First-principles data

ordered SrHf0.5Ti0.5O3 (#25), -1.5% equibiaxial strain in (010) by r²SCAN → strain energy per atom 6.828 meV atom⁻¹, mean biaxial stress (tension positive) -5.576 GPa
Ga2ScN3 (#186), +0.8% [11-20] uniaxial strain by CHGNet 0.3.0+D3(BJ) (machine-learned potential) → strain energy per atom 0.283 meV atom⁻¹, σ_uniaxial (tensile > 0) 0.895 GPa
SrHgPBr (Pmm2), +2% uniaxial strain along [010] by PBE+D3(BJ) → strain energy per atom 1.795 meV atom⁻¹, σ_uniaxial (tensile > 0) 0.998 GPa
LiNbO3-type lithium tantalate, (0001)-plane biaxial strain: +2.4%, cell clamped out of plane by PBE → strain energy per atom 8.860 meV atom⁻¹, mean biaxial stress (tension positive) 5.483 GPa